PBE gives Ni₂PdCl₆ (P2₁/m, No. 11) a D_calc of 3.26 g/cm3, an energy relative to competing phases of 64 meV/atom and a cohesive energy (E_coh) of 2.99 eV/atom.
r2SCAN+U gives Mn₃F₈ (P1̄, No. 2) a D_calc of 3.56 g/cm3 and an energy relative to competing phases of 13 meV/atom.
r2SCAN gives NaTmTe2 (R-3m) a formation energy per atom of -1.55 eV/atom.
HSE06 predicts that K₂Cu₃P₂ (R3̄m, No. 166) has a formation energy per atom of -0.19 eV/atom.
r2SCAN+rVV10 gives NaInI4 (P2/c) a D_calc of 4.74 g/cm3, an energy relative to competing phases of 55 meV/atom and a cohesive energy (E_coh) of 2.44 eV/atom.
r2SCAN predicts that Li₂TiGeO₅ (P1, No. 1) has a mean atomic volume of 10.5 A^3/atom.
PBE gives Zr₃FeB₄ (Pmmm, No. 47) a formation energy per atom of -0.76 eV/atom.
r2SCAN predicts that Mg₃B₂N₄ (P2/c, No. 13) has a formation energy per atom of -1.08 eV/atom.